At the DFT-r2SCAN level, a Mo-for-Ta substitution in tantalum oxide TaO (No. 221) (1 of 12 replaced) shows a lattice parameter a of 4.203 Å, a mean distance between the dopant and its 4 nearest neighbours of 2.126 Å and a relative change in volume per atom of -0.412 %.

According to DFT-r2SCAN, a Zn-for-Ga substitution in a sheet of GaBNP (1 of 8 replaced) has a lattice parameter a of 3.220 Å, a length of lattice vector b of 5.645 Å, a z_max − z_min of the atomic positions of 3.707 Å, a mean distance between the dopant and its 2 nearest neighbours of 1.908 Å and a per-atom area change ΔA/A0 of -0.354 %.